Fe1 Ge4 Mn3 Nd2 [P4̄m2] by PBE → energy of formation -0.5 eV/atom
Al1 Ga3 Sb4 [Pmm2], under uniaxial strain of +0.75% in the [010] direction by PBEsol → volume 29 Å³/atom
Cd5 Te8 Zn3 [Cm] by Stillinger-Weber (force field) → lowest optical phonon at the zone centre (negative if imaginary) 37.13 cm⁻¹
Eu2 Ge2 Ir1 Ru1 [Pmc2₁] by PBE+U → net moment 2.4 μB/atom